Computed values

We ran PBEsol ΔSCF on r2SCAN+rVV10 geometries on an Al atom (bonded to 3 C, and to O of the surface) of intact adsorbed AlEt3 on a-Al2O3 functionalized with OH at 7.2 groups/nm² (areal coverage of 0.90 per square nanometer) (remark: its lab check passed, but had no case like this; one small patch, and a learned potential made the glass; the surface is metastable, as it has a lower form) and found that its core-level Al 2p3/2 binding-energy shift (relative to the substrate's own line) is -2.16 eV. When a surface Al atom (bonded to 3 N and 2 F; 1.7 Å below the surface's top heavy atom; one of 3 alike) of (0001) surface of AlN with three fluorine atoms for every four outermost aluminum atoms is calculated with r2SCAN ΔSCF on r2SCAN+rVV10 geometries (remark: its lab check passed, but had no case like this; the slab has an unscreened polarization field; the slab's own field lowers the top's lines by roughly 0.55 eV against the substrate's), the core-level Al 2p3/2 binding-energy shift (relative to the substrate's own line) is 1.29 eV and the initial-state part of the Al 2p3/2 shift (relative to the substrate's own line) is 1.01 eV. We ran PBEsol ΔSCF on r2SCAN+rVV10 geometries on an Al atom (bonded to O and 2 C, and to O of the surface) of intact adsorbed AlMe2(OiPr) on α-cristobalite SiO2(101) with 2.4 OSiMe3 and 2.4 OH per nm² (coverage 0.61 per nm²) (remark: not checked against measurements; one of several forms of this termination) and found that its core-level Al 2p3/2 binding-energy shift (relative to Al bonded to O and 2 C in gaseous AlMe2(OiPr)) is -1.95 eV. We ran PBEsol ΔSCF on r2SCAN+rVV10 geometries on a surface Al atom (bonded to 6 Ni and 3 Al, and to Cl of the adsorbate; 0.1 Å above the adsorbate-free surface's top heavy atom) beside intact adsorbed MoOCl4 on clean NiAl(110) surface (areal coverage of 1.08 per square nanometer) (remark: its lab check passed, but had no case like this; may be in another magnetic state; at best metastable, as a reacted form is lower) and found that its core-level Al 2p3/2 binding-energy shift (relative to the substrate's own line) is 0.39 eV.